Formula  System  Functional  Remark  Shortest adsorbate–surface O–Ga distance [angstrom]  Largest adsorption-induced change in C-O bond length [angstrom]  Largest adsorption-induced change in O-H bond length [angstrom]  Largest change in C-C bond length on adsorption [angstrom]
acetic acid adsorbed on GaN(0001), with H on three in four of the top Ga atoms  molecularly adsorbed at 0.95 per nm²  r²SCAN+rVV10  the slab has an unscreened polarization field; at best metastable, as a reacted form is lower in r2SCAN+rVV10  1.95  -0.058  0.033  -0.013